First-principles data

WSeTe in P-6m2, P-6m2 ordering, 7% unlike pairs | rev-vdW-DF2 | energy relative to the P-6m2 order with 0% unlike pairs: -0.395 meV/atom
GeSiC2 in Amm2 | LDA (remark: doubtful: it includes the strain energy of another functional's geometry) | energy relative to the P-6m2 order with 0% unlike pairs: -28.94 meV/atom